Computed values

wurtzite AlN with 33.3% Dy on the cation sublattice, unstressed, disorder represented by a single Al<sub>32</sub>Dy<sub>16</sub>N<sub>48</sub> quasirandom cell; GGA-PBEsol; piezoelectrically stiffened longitudinal sound velocity along the c axis: 6.63 km s⁻¹
wurtzite-structure GaN containing 8.33 at.% calcium and 4.17 at.% tantalum relative to total cations, unstressed, disorder represented by a single Ga<sub>42</sub>Ca<sub>4</sub>Ta<sub>2</sub>N<sub>48</sub> quasirandom cell; HSE (remark: not checked against measurements); piezoelectrically stiffened longitudinal sound velocity along the c axis: 7.35 km s⁻¹
wurtzite AlN with La on 33.3% of the cation sites, (0001) film at -2% biaxial strain, one quasi-random Al32La16N48 cell; r2SCAN+rVV10 (remark: not checked against measurements); piezoelectrically stiffened longitudinal sound velocity along the c axis: 7.05 km s⁻¹
wurtzite-structure GaN containing 25 at.% magnesium and 25 at.% germanium relative to total cations, unstressed, disorder represented by a single Ga<sub>24</sub>Mg<sub>12</sub>Ge<sub>12</sub>N<sub>48</sub> quasirandom cell; HSE (remark: not checked against measurements); piezoelectrically stiffened longitudinal sound velocity along the c axis: 8.07 km s⁻¹
wurtzite GaN with Mg on 4.17% of the cation sites and Hf on 4.17% of the cation sites, stress-free, one quasi-random Ga44Mg2Hf2N48 cell; r2SCAN+rVV10 (remark: not checked against measurements); piezoelectrically stiffened longitudinal sound velocity along the c axis: 7.75 km s⁻¹
wz-Al<sub>0.75</sub>Sc<sub>0.25</sub>N alloyed with As at an anion fraction of 2.08%, unstressed, disorder represented by a single Al<sub>36</sub>Sc<sub>12</sub>N<sub>47</sub>As quasirandom cell; HSE; piezoelectrically stiffened longitudinal sound velocity along the c axis: 9.28 km s⁻¹
wurtzite-structure GaN containing 16.7 at.% magnesium and 16.7 at.% zirconium relative to total cations, (0001) epitaxial film, +2% biaxial strain, alloy modeled by one Ga<sub>32</sub>Mg<sub>8</sub>Zr<sub>8</sub>N<sub>48</sub> SQS; r²SCAN (remark: not checked against measurements); piezoelectrically stiffened longitudinal sound velocity along the c axis: 6.83 km s⁻¹
wurtzite AlN with Zn on 16.7% of the cation sites and V on 8.33% of the cation sites, stress-free, one quasi-random Al36Zn8V4N48 cell; GGA-PBEsol (remark: the gap is narrow, which makes responses unsure); piezoelectrically stiffened longitudinal sound velocity along the c axis: 9.36 km s⁻¹
wurtzite AlN with 4.17% In on the cation sublattice, unstressed, disorder represented by a single Al<sub>46</sub>In<sub>2</sub>N<sub>48</sub> quasirandom cell; LDA; piezoelectrically stiffened longitudinal sound velocity along the c axis: 10.54 km s⁻¹
wurtzite-structure AlN containing 8.33 at.% magnesium and 8.33 at.% titanium relative to total cations, unstressed, disorder represented by a single Al<sub>40</sub>Mg<sub>4</sub>Ti<sub>4</sub>N<sub>48</sub> quasirandom cell; r2SCAN+rVV10; piezoelectrically stiffened longitudinal sound velocity along the c axis: 10.24 km s⁻¹
wurtzite-structure GaN containing 12.5 at.% beryllium and 12.5 at.% silicon relative to total cations, unstressed, disorder represented by a single Ga<sub>36</sub>Be<sub>6</sub>Si<sub>6</sub>N<sub>48</sub> quasirandom cell; r²SCAN (remark: not checked against measurements); piezoelectrically stiffened longitudinal sound velocity along the c axis: 8.43 km s⁻¹
wurtzite AlN with Sc on 16.7% of the cation sites, (0001) film at -2% biaxial strain, one quasi-random Al40Sc8N48 cell; LDA (remark: not checked against measurements); piezoelectrically stiffened longitudinal sound velocity along the c axis: 10.11 km s⁻¹
wurtzite ZnO with 41.7% Ca on the cation sublattice, unstressed, disorder represented by a single Zn<sub>28</sub>Ca<sub>20</sub>O<sub>48</sub> quasirandom cell; GGA-PBEsol (remark: not checked against measurements); piezoelectrically stiffened longitudinal sound velocity along the c axis: 5.57 km s⁻¹
wurtzite Al<sub>0.75</sub>Sc<sub>0.25</sub>N with 8.33% La on the cation sublattice, (0001) epitaxial film, -3% biaxial strain, alloy modeled by one Al<sub>32</sub>Sc<sub>12</sub>La<sub>4</sub>N<sub>48</sub> SQS; LDA (remark: not checked against measurements); piezoelectrically stiffened longitudinal sound velocity along the c axis: 8.53 km s⁻¹
wurtzite-structure Al<sub>0.75</sub>Sc<sub>0.25</sub>N containing 8.33 at.% magnesium and 8.33 at.% silicon relative to total cations, unstressed, disorder represented by a single Al<sub>28</sub>Sc<sub>12</sub>Si<sub>4</sub>Mg<sub>4</sub>N<sub>48</sub> quasirandom cell; GGA-PBEsol; piezoelectrically stiffened longitudinal sound velocity along the c axis: 8.86 km s⁻¹
wurtzite BeO with 4.17% Mg on the cation sublattice, unstressed, disorder represented by a single Be<sub>46</sub>Mg<sub>2</sub>O<sub>48</sub> quasirandom cell; r2SCAN+rVV10 (remark: not checked against measurements); piezoelectrically stiffened longitudinal sound velocity along the c axis: 12.38 km s⁻¹